Computed values

Task: estimate the GW (G0W0@PBEsol) result for Ge5Si3 in P3m1 (remark: doubtful: the step to a band edge, which was taken from another method's bands, may not hold here).
Answer: calculated Eg (direct) 0.851 eV

Q: What does optB86b-vdW give for Sc₂AlN₃ in I4/mmm, tetragonal (+3% axial strain in the [110] direction)?
A: The cell volume per atom is 11 Å³/atom.

Q: What does LAK give for a 2D sheet of SiP (remark: doubtful)?
A: The effective mass of electrons is 0.28 m₀.

Task: estimate the PBEsol result for CuMgSe₂ in R3m, rhombohedral.
Answer: cell parameter a 3.984 Å, c lattice constant 19.92 Å, crystal density 4.471 g/cm3, mean nearest-neighbour (NN) spacing 2.419 Å, minimum first-shell distance around Cu 2.386 Å and longest Cu bond length in the first coordination shell 2.393 Å

Q: What does PET-OMAD-S (machine-learned potential) give for Li₂ZrMoO₆ in R3, rhombohedral?
A: The minimum optical phonon frequency ω_min at the Γ point (imaginary modes negative) is 155.7 cm⁻¹.

Q: What does r2SCAN+rVV10 give for WNbS2Te2 in P-6m2?
A: The density of states N(E) averaged over approximately EF ± 0.2 eV is 0.652 states/eV per atom.

Q: What does TPSS give for GeO2 in Pccn (remark: doubtful: it includes the strain energy of another functional's geometry)?
A: The formation enthalpy is -1.5 eV/atom.
Experimentally, GeO2 (quartz type, P3121) has a formation enthalpy of -131.7 kcal/mol.

Q: What does TPSS give for In₂Bi in Fd-3m, cubic?
A: The density of states N(E) averaged over approximately EF ± 0.2 eV is 0.622 states/eV per atom.

Q: What does PBEsol give for Ta2CSi in R-3m?
A: The density of states N(E) averaged over approximately EF ± 0.2 eV is 0.644 states/eV per atom and the mean magnitude of the group velocity on the Fermi surface is 5.252 10⁵ m/s.

Task: estimate the LDA result for a 2D sheet of TiSSe.
Answer: density of states N(E) averaged over approximately EF ± 0.2 eV 0.272 states/eV per atom

Task: estimate the PBEsol+D3(BJ) result for InS in P6₃mc, hexagonal (remark: doubtful).
Answer: density of states N(E) averaged over approximately EF ± 0.2 eV 0.505 states/eV per atom and mean magnitude of the group velocity on the Fermi surface 5.290 10⁵ m/s

Q: What does PW91 give for HfNiSi in F-43m, cubic (-2.25% biaxial strain parallel to (001))?
A: The total energy per atom referenced to zero strain is 16.04 meV per atom and the average of the two in-plane principal stresses (tension taken as positive) is -7.331 GPa.

Task: estimate the PBE result for Bi3AlO6 in R3.
Answer: crystal density 8.514 g/cm3, mean nearest-neighbour (NN) spacing 2.075 Å, cell parameter a 5.826 Å, c lattice constant 14.93 Å and ⟨dNN⟩ (Bi site, 6-fold coordination) 2.420 Å

Q: What does PBE give for alpha-NiS (initialized in the P63/mmc phase)?
A: The density of states N(E) averaged over approximately EF ± 0.2 eV is 0.668 states/eV per atom, the mean magnitude of the group velocity on the Fermi surface is 3.311 10⁵ m/s and the total energy with respect to the P-3m1 structure is 0.00 meV per atom.

Task: estimate the SevenNet-0 (machine-learned potential) result for TaRuSi in Ima2, orthorhombic (+2% biaxial strain parallel to (001)).
Answer: cell volume per atom 15 Å³/atom

Q: What does PBE give for a sheet of InSbSTe2 (on the lattice of BiSbSTe2) (remark: doubtful)?
A: The ionization potential (IP) is 5.9 eV.

Q: What does PBEsol give for CoNiCu in Imm2, orthorhombic (+1.5% biaxial strain parallel to (100))?
A: The cell parameter a is 2.435 Å, the lattice parameter b is 3.573 Å, the c lattice constant is 7.524 Å, the crystal density is 9.192 g/cm3, the mean nearest-neighbour (NN) spacing is 2.435 Å and the minimum first-shell distance around Cu is 2.435 Å.

Task: estimate the r2SCAN result for ordered Ta₀.₅Nb₀.₅C in P4/mmm, tetragonal (+0.75% axial strain in the [110] direction).
Answer: minimum optical phonon frequency ω_min at the Γ point (imaginary modes negative) 175.7 cm⁻¹

Task: estimate the LDA result for GeTiO₃ in Amm2, orthorhombic.
Answer: formation enthalpy -2.6 eV/atom

Task: estimate the LDA result for Cd₃S₂Te in P3m1, trigonal (-2% biaxial strain parallel to (0001)).
Answer: cell volume per atom 26 Å³/atom

Q: What does r2SCAN give for KSrZrNbO₆ in P4/nmm, tetragonal (+2.25% biaxial strain parallel to (001))?
A: The average of the two in-plane principal stresses (tension taken as positive) is 8.297 GPa.

Q: What does LDA give for Hf₂ZrSnO₈ in Amm2, orthorhombic (remark: doubtful)?
A: The harmonic average of the effective mass of holes over crystal directions is 1.521 m₀.

Q: What does LAK give for GdVO₄ in I4₁/amd, tetragonal (+2% biaxial strain parallel to (110))?
A: The magnetic moment per atom is 1.2 μB per atom.

Task: estimate the MACE-MPA-0 (machine-learned potential) result for PbZnTe₂ in R-3m, rhombohedral.
Answer: polycrystalline shear modulus in the Voigt-Reuss-Hill approximation 10.49 GPa, Young's modulus (Voigt–Reuss–Hill average) 29.23 GPa, C11 55.16 GPa, C12 43.66 GPa, C13 34.66 GPa and C33 73.39 GPa

Q: What does revPBE+D3(BJ) give for LiGaS₂ in R3m, rhombohedral?
A: The effective mass of electrons is 0.21 m₀.

Q: What does PBE give for ordered In₀.₇₅Al₀.₂₅As in Cm, monoclinic?
A: The cell volume per atom is 28 Å³/atom.

Task: estimate the optB88-vdW result for BiTaSe4 in Cm (-1% biaxial strain in the (100) plane).
Answer: density of states N(E) averaged over approximately EF ± 0.2 eV 0.329 states/eV per atom, total energy per atom referenced to zero strain 1.714 meV per atom and average of the two in-plane principal stresses (tension taken as positive) -1.041 GPa

Task: estimate the EAM (force field) result for CoMo in Pm-3m, cubic (remark: not the ground state).
Answer: cell volume per atom 14 Å³/atom

Task: estimate the Stillinger-Weber (force field) result for CdZn4SSe4 in Imm2 (+2.4% shear strain between [001] and [100]).
Answer: total energy per atom referenced to zero strain 1.476 meV per atom and shearing stress (τ) 0.870 GPa

Q: What does PBEsol give for Ga₃Al₂InSb₆ in Cm, monoclinic?
A: The minimum first-shell distance around In is 2.961 Å and the longest In bond length in the first coordination shell is 3.303 Å.

Q: What does PBEsol give for ordered In₀.₈Al₀.₂P in R3m, rhombohedral?
A: The effective mass of electrons is 0.08 m₀.

Task: estimate the rigid-ion Morse (force field) result for BaCaTi2O6 in Imm2 (-1% biaxial strain in the (100) plane) (remark: doubtful).
Answer: total energy per atom referenced to zero strain 2.745 meV per atom and average of the two in-plane principal stresses (tension taken as positive) -3.656 GPa